First-principles data

alpha-quartz SiO2 (P3221), Cr on Si's site, charge +1, spin 1/2, about C2 symmetry
functional: DD-PBE0 on HSE06 geometries
total net spin on chromium atoms: 1.01 electrons
total net spin on oxygen atoms: -0.02 electrons
total net spin on silicon atoms: 0.01 electrons

c-diindium trioxide, Cr_In defect, charge state 0, total spin 3/2, In site with CN = 6 (avg. In–O 2.18 Å), point group ≈ S₆
functional: DD-PBE0 on HSE06 geometries
total net spin on chromium atoms: 2.91 electrons
total net spin on indium atoms: 0.04 electrons
total net spin on oxygen atoms: 0.05 electrons